Simulation summary

Crystal	System	Method	Remark	Result
Bi on Ti's site in amorphous TiN	mean over sites	PBEsol on r2SCAN geometries	not checked against measurements; a learned potential made the glass; only 2 sites gave a value; sites were chosen for an easy hop of the host's atom	barrier to hop into a neighbouring Ti vacancy 0.26 eV
Mg_Ti in a-TiB2	arithmetic mean over sites	RPBE on r2SCAN geometries	not checked against measurements; a learned potential made the glass; other atoms move most in some hops; some hops end in hardly any well; sites were chosen for an easy hop of the host's atom	barrier to hop into a neighbouring Ti vacancy 0.75 eV; activation energy of the vacancy hop relative to Ti's own (barrier difference less binding) -1.05 eV
Pd_Ti in a-TiB2	arithmetic mean over sites	RPBE on r2SCAN geometries	not checked against measurements; a learned potential made the glass; some hops end in hardly any well; sites were chosen for an easy hop of the host's atom	barrier to hop into a neighbouring Ti vacancy 0.82 eV
Pd on Ti's site in amorphous Ti35Al15N50	mean over sites	r2SCAN	not checked against measurements; a learned potential made the glass; some hops end in hardly any well; sites were chosen for an easy hop of the host's atom	barrier to hop into a neighbouring Ti vacancy 0.64 eV
Hf on Ti's site in amorphous Ti35Al15N50	mean over sites	r2SCAN	not checked against measurements; a learned potential made the glass; some hops don't start from their lowest state; sites were chosen for an easy hop of the host's atom	barrier to hop into a neighbouring Ti vacancy 0.68 eV